compound & symmetry & case & functional & filled surface states above valence top [eV] & empty surface states below conduction bottom [eV] & tensile surface stress averaged over directions [N/m] \\
\hline
K₂NaMoF₆ & Fm3̄m, #225 & (110) surface, terminated by 2 F, with K₂NaMoF₂ beneath & r2SCAN+U & 0.65 & 0.21 & -0.3 \\